{"compound": "short-circuited CoSi2(001)/ZrO2(001)/CoSi2(001) capacitor with a ferroelectric Pca2_1 film and Co-terminated electrodes", "system": "8 cation planes thick, fluorite-type CoSi2 strained to fit the film, abrupt single-domain model, polarization counted from cubic fluorite, polarized from bottom to top, with one O moved from the film's outermost layer into the electrode at the top interface, one per 53 Å², neutral cell, planes counted from the interface that the polarization points away from", "method": "r2SCAN+rVV10", "remark": "not checked against measurements", "layer-resolved density of states at EF for cation layer 1 [per eV per cation]": 0.043, "layer-resolved density of states at EF for cation layer 2 [per eV per cation]": 0.0029, "layer-resolved density of states at EF for cation layer 3 [per eV per cation]": 0.00024, "layer-resolved density of states at EF for cation layer 4 [per eV per cation]": 2e-05, "layer-resolved density of states at EF for cation layer 5 [per eV per cation]": 5.9e-05, "layer-resolved density of states at EF for cation layer 6 [per eV per cation]": 0.00068}
{"compound": "ferroelectric o-phase (Pca21) ZrO2 (001) layer between two grounded W (110) contacts", "system": "8 cation planes thick, bcc W strained to fit the film, abrupt single-domain model, polarization counted from cubic fluorite, with 1/2 F added for each outermost cation at its top interface, polarized away from the top interface, planes counted from the interface that the polarization points away from", "method": "r2SCAN+rVV10", "remark": "not checked against measurements", "layer-resolved density of states at EF for cation layer 1 [per eV per cation]": 0.049, "layer-resolved density of states at EF for cation layer 2 [per eV per cation]": 0.0031, "layer-resolved density of states at EF for cation layer 3 [per eV per cation]": 0.00016, "layer-resolved density of states at EF for cation layer 4 [per eV per cation]": 1.7e-05, "layer-resolved density of states at EF for cation layer 5 [per eV per cation]": 4.9e-05, "layer-resolved density of states at EF for cation layer 6 [per eV per cation]": 0.00054}
{"compound": "shorted MIM capacitor with a wurtzite Al0.67Sc0.33N(0001) dielectric and Mo(110) electrodes", "system": "8 cation planes thick, ordered alloy with zigzag chains of the rarer cation, at -2% biaxial strain, bcc Mo strained to fit the film, abrupt single-domain model, planes counted from the interface that the polarization points away from", "method": "r2SCAN+rVV10", "remark": "not checked against measurements; the electrode is strained by up to 6.3%", "layer-resolved density of states at EF for cation layer 1 [per eV per cation]": 0.040, "layer-resolved density of states at EF for cation layer 2 [per eV per cation]": 0.0034, "layer-resolved density of states at EF for cation layer 3 [per eV per cation]": 0.00044, "layer-resolved density of states at EF for cation layer 4 [per eV per cation]": 6.1e-05, "layer-resolved density of states at EF for cation layer 5 [per eV per cation]": 0.00016, "layer-resolved density of states at EF for cation layer 6 [per eV per cation]": 0.00096}
{"compound": "short-circuited CoSi2(001)/Hf0.5Zr0.5O2(001)/CoSi2(001) capacitor with a ferroelectric Pca2_1 film and Si-terminated electrodes", "system": "8 cation planes thick, ordered alloy, fluorite-type CoSi2 strained to fit the film, abrupt single-domain model, polarization counted from cubic fluorite, with 1/2 F added for each outermost cation at its top interface, polarized toward the top interface, planes counted from the interface that the polarization points away from", "method": "r2SCAN+rVV10", "remark": "not checked against measurements; the electrode is strained by up to 5.1%", "layer-resolved density of states at EF for cation layer 1 [per eV per cation]": 0.052, "layer-resolved density of states at EF for cation layer 2 [per eV per cation]": 0.0053, "layer-resolved density of states at EF for cation layer 3 [per eV per cation]": 0.00022, "layer-resolved density of states at EF for cation layer 4 [per eV per cation]": 1.5e-05, "layer-resolved density of states at EF for cation layer 5 [per eV per cation]": 2.1e-05, "layer-resolved density of states at EF for cation layer 6 [per eV per cation]": 0.00041}
{"compound": "(001)-oriented polar orthorhombic Hf0.5Zr0.5O2 (space group Pca2_1) between short-circuited titanium-terminated TiN(111) electrodes", "system": "8 cation planes thick, ordered alloy, rock-salt TiN strained to fit the film, single domain, polarization counted from cubic fluorite, with Si in place of all the outermost cations at its top interface, polarized toward the top interface, planes counted from the interface that the polarization points away from", "method": "r2SCAN+rVV10", "remark": "not checked against measurements; an interface reacted", "layer-resolved density of states at EF for cation layer 1 [per eV per cation]": 0.21, "layer-resolved density of states at EF for cation layer 2 [per eV per cation]": 0.013, "layer-resolved density of states at EF for cation layer 3 [per eV per cation]": 0.0019, "layer-resolved density of states at EF for cation layer 4 [per eV per cation]": 0.00027, "layer-resolved density of states at EF for cation layer 5 [per eV per cation]": 0.00063, "layer-resolved density of states at EF for cation layer 6 [per eV per cation]": 0.0043}
{"compound": "ferroelectric o-phase (Pca21) ZrO2 (111) layer between two grounded Ru (0001) contacts", "system": "6 cation planes thick, hcp Ru strained to fit the film, abrupt single-domain model, polarization counted from cubic fluorite, with 1/2 H added for each outermost cation at its top interface, polarized toward the top interface, planes counted from the interface that the polarization points away from", "method": "r2SCAN+rVV10", "remark": "not checked against measurements", "layer-resolved density of states at EF for cation layer 1 [per eV per cation]": 0.087, "layer-resolved density of states at EF for cation layer 2 [per eV per cation]": 0.0047, "layer-resolved density of states at EF for cation layer 3 [per eV per cation]": 0.00026, "layer-resolved density of states at EF for cation layer 4 [per eV per cation]": 0.00019, "layer-resolved density of states at EF for cation layer 5 [per eV per cation]": 0.0041, "layer-resolved density of states at EF for cation layer 6 [per eV per cation]": 0.074}
{"compound": "wurtzite Zn0.67Mg0.33O(0001) film sandwiched between Al-terminated RhAl(001) electrodes under short-circuit conditions", "system": "8 cation planes thick, ordered alloy with zigzag chains of the rarer cation, CsCl-type RhAl strained to fit the film, single domain, planes counted from the interface that the polarization points away from", "method": "r2SCAN+rVV10", "remark": "not checked against measurements; the electrode is strained by up to 5.8%; an interface reacted", "layer-resolved density of states at EF for cation layer 1 [per eV per cation]": 0.010, "layer-resolved density of states at EF for cation layer 2 [per eV per cation]": 0.0071, "layer-resolved density of states at EF for cation layer 3 [per eV per cation]": 0.0065, "layer-resolved density of states at EF for cation layer 4 [per eV per cation]": 0.0048, "layer-resolved density of states at EF for cation layer 5 [per eV per cation]": 0.0030, "layer-resolved density of states at EF for cation layer 6 [per eV per cation]": 0.0023}
{"compound": "Pt(111)/Pca2_1-Hf0.5Zr0.5O2(111)/Pt(111) junction in short circuit", "system": "6 cation planes thick, ordered alloy, fcc Pt strained to fit the film, abrupt single-domain model, polarization counted from cubic fluorite, polarized from bottom to top, with one O vacancy just above cation plane 1 from the bottom (by its place in the cubic fluorite), on a site that is threefold in the bulk, one per 45 Å², neutral cell, planes counted from the interface that the polarization points away from", "method": "r2SCAN+rVV10", "remark": "not checked against measurements; an electrode reconstructed; the vacancy moved to another sort of site, and these values are for that one", "layer-resolved density of states at EF for cation layer 1 [per eV per cation]": 0.037, "layer-resolved density of states at EF for cation layer 2 [per eV per cation]": 0.0023, "layer-resolved density of states at EF for cation layer 3 [per eV per cation]": 0.00013, "layer-resolved density of states at EF for cation layer 4 [per eV per cation]": 0.00015, "layer-resolved density of states at EF for cation layer 5 [per eV per cation]": 0.0024, "layer-resolved density of states at EF for cation layer 6 [per eV per cation]": 0.042}
{"compound": "(001)-oriented polar orthorhombic ZrO2 (space group Pca2_1) between short-circuited nitrogen-terminated TiN(111) electrodes", "system": "8 cation planes thick, rock-salt TiN strained to fit the film, abrupt single-domain model, polarization counted from cubic fluorite, planes counted from the interface that the polarization points away from", "method": "r2SCAN+rVV10", "remark": "not checked against measurements; an electrode reconstructed", "layer-resolved density of states at EF for cation layer 1 [per eV per cation]": 0.00019, "layer-resolved density of states at EF for cation layer 2 [per eV per cation]": 8.5e-06, "layer-resolved density of states at EF for cation layer 3 [per eV per cation]": 7.9e-07, "layer-resolved density of states at EF for cation layer 4 [per eV per cation]": 2.7e-07, "layer-resolved density of states at EF for cation layer 5 [per eV per cation]": 1.9e-06, "layer-resolved density of states at EF for cation layer 6 [per eV per cation]": 1.9e-05}
{"compound": "a shorted capacitor of polar (Pca21) Hf0.5Zr0.5O2 (001) between O-ended RuO2(100) electrodes", "system": "8 cation planes thick, ordered alloy, rutile RuO2 strained to fit the film, abrupt single-domain model, polarization counted from cubic fluorite, with 1 O removed for each outermost cation at its top interface, polarized away from the top interface, planes counted from the interface that the polarization points away from", "method": "r2SCAN+rVV10", "remark": "not checked against measurements; an electrode reconstructed", "layer-resolved density of states at EF for cation layer 1 [per eV per cation]": 0.030, "layer-resolved density of states at EF for cation layer 2 [per eV per cation]": 0.0016, "layer-resolved density of states at EF for cation layer 3 [per eV per cation]": 0.00011, "layer-resolved density of states at EF for cation layer 4 [per eV per cation]": 8.8e-06, "layer-resolved density of states at EF for cation layer 5 [per eV per cation]": 1e-05, "layer-resolved density of states at EF for cation layer 6 [per eV per cation]": 0.00014}
{"compound": "wurtzite Ga0.67Sc0.33N(0001) film sandwiched between Ta-terminated TaC(111) electrodes under short-circuit conditions", "system": "8 cation planes thick, ordered alloy with zigzag chains of the rarer cation, rock-salt TaC strained to fit the film, abrupt single-domain model, planes counted from the interface that the polarization points away from", "method": "r2SCAN+rVV10", "remark": "not checked against measurements", "layer-resolved density of states at EF for cation layer 1 [per eV per cation]": 0.094, "layer-resolved density of states at EF for cation layer 2 [per eV per cation]": 0.0079, "layer-resolved density of states at EF for cation layer 3 [per eV per cation]": 0.0011, "layer-resolved density of states at EF for cation layer 4 [per eV per cation]": 0.00024, "layer-resolved density of states at EF for cation layer 5 [per eV per cation]": 0.00048, "layer-resolved density of states at EF for cation layer 6 [per eV per cation]": 0.0029}
{"compound": "wurtzite Al0.67Sc0.33N(0001) film sandwiched between Ti-terminated TiN(111) electrodes under short-circuit conditions", "system": "8 cation planes thick, ordered alloy with zigzag chains of the rarer cation, rock-salt TiN strained to fit the film, abrupt single-domain model, with 1/3 N removed and 1/3 O added for each outermost cation at its top interface, polarized toward the top interface, planes counted from the interface that the polarization points away from", "method": "r2SCAN+rVV10", "remark": "not checked against measurements; the electrode is strained by up to 5.6%", "layer-resolved density of states at EF for cation layer 1 [per eV per cation]": 0.052, "layer-resolved density of states at EF for cation layer 2 [per eV per cation]": 0.0072, "layer-resolved density of states at EF for cation layer 3 [per eV per cation]": 0.00076, "layer-resolved density of states at EF for cation layer 4 [per eV per cation]": 0.00011, "layer-resolved density of states at EF for cation layer 5 [per eV per cation]": 8.1e-05, "layer-resolved density of states at EF for cation layer 6 [per eV per cation]": 0.00055}
{"compound": "short-circuited Pt(110)/ZrO2(001)/Pt(110) capacitor with a monoclinic (P21/c) film", "system": "8 cation planes thick, clamped to the polar phase's lattice, twofold axis a along the polar phase's long axis, fcc Pt strained to fit the film, abrupt single-domain model, planes counted from an interface, mean of both sides", "method": "r2SCAN+rVV10", "remark": "not checked against measurements; the electrode is strained by up to 5.3%; an electrode reconstructed", "layer-resolved density of states at EF for cation layer 1 [per eV per cation]": 0.035, "layer-resolved density of states at EF for cation layer 2 [per eV per cation]": 0.00165, "layer-resolved density of states at EF for cation layer 3 [per eV per cation]": 9.95e-05, "layer-resolved density of states at EF for cation layer 4 [per eV per cation]": 5.3e-06}
{"compound": "short-circuited thin-film capacitor of (001)-oriented P4mm PbTiO3 contacted by the SrO planes of two SrRuO3(001) electrodes", "system": "17 cation planes thick, ending in TiO2, cubic perovskite SrRuO3 strained to fit the film, abrupt single-domain model, with Nb in place of all the outermost cations at its top interface, polarized away from the top interface, planes counted from the interface that the polarization points away from", "method": "r2SCAN+rVV10", "remark": "not checked against measurements", "layer-resolved density of states at EF for cation layer 1 [per eV per cation]": 0.14, "layer-resolved density of states at EF for cation layer 2 [per eV per cation]": 0.00098, "layer-resolved density of states at EF for cation layer 3 [per eV per cation]": 0.00058, "layer-resolved density of states at EF for cation layer 4 [per eV per cation]": 6.7e-05, "layer-resolved density of states at EF for cation layer 5 [per eV per cation]": 0.0027, "layer-resolved density of states at EF for cation layer 6 [per eV per cation]": 0.00021}
{"compound": "shorted MIM capacitor with a wurtzite AlN(0001) dielectric and Pt(111) electrodes", "system": "8 cation planes thick, fcc Pt strained to fit the film, abrupt single-domain model, with 1/3 N removed for each outermost cation at its top interface, polarized toward the top interface, planes counted from the interface that the polarization points away from", "method": "r2SCAN+rVV10", "remark": "not checked against measurements; an electrode reconstructed", "layer-resolved density of states at EF for cation layer 1 [per eV per cation]": 0.0062, "layer-resolved density of states at EF for cation layer 2 [per eV per cation]": 0.0011, "layer-resolved density of states at EF for cation layer 3 [per eV per cation]": 0.00011, "layer-resolved density of states at EF for cation layer 4 [per eV per cation]": 3.3e-05, "layer-resolved density of states at EF for cation layer 5 [per eV per cation]": 0.00012, "layer-resolved density of states at EF for cation layer 6 [per eV per cation]": 0.0013}
{"compound": "Ru(0001)/HfO2(100)/Ru(0001) heterostructure in short circuit with HfO2 in the P42/nmc phase", "system": "8 cation planes thick, clamped to the polar phase's lattice, pseudocubic indices, fourfold axis in the plane along the polar phase's long axis, hcp Ru strained to fit the film, abrupt single-domain model, planes counted from an interface, mean of both sides", "method": "r2SCAN+rVV10", "remark": "not checked against measurements; the electrode is strained by up to 6.4%; the film's middle turned polar", "layer-resolved density of states at EF for cation layer 1 [per eV per cation]": 0.102, "layer-resolved density of states at EF for cation layer 2 [per eV per cation]": 0.00545, "layer-resolved density of states at EF for cation layer 3 [per eV per cation]": 0.00038, "layer-resolved density of states at EF for cation layer 4 [per eV per cation]": 3.1e-05}